Computed values

Compound	Symmetry	Method	Hole polaron binding energy (Fröhlich model) [meV]	Binding energy E_b of the Frohlich electron polaron [meV]
scandium gallium oxide ScGaO₃	C2/c	r2SCAN meta-GGA	305	135
Mg3V2O8	Cmce	r2SCAN meta-GGA	359	484
NaYP2S6	P-1	r2SCAN meta-GGA	87	67
AlAsO₄	P3₁21	r2SCAN meta-GGA	574	142